DFT results

| Formula | Symmetry | Method | Enthalpy of formation [eV atom⁻¹] |
|---|---|---|---|
| Ti9Ni7Ge8 | Pm | r2SCAN | -0.7 |
| Ti4Ge2N3 | P-3m1 | r2SCAN | -1.4 |
| CuHfF7 | P21 | r²SCAN+rVV10 | -3.0 |
| CaZr2O5 | Cmcm | HSE06 | -3.5 |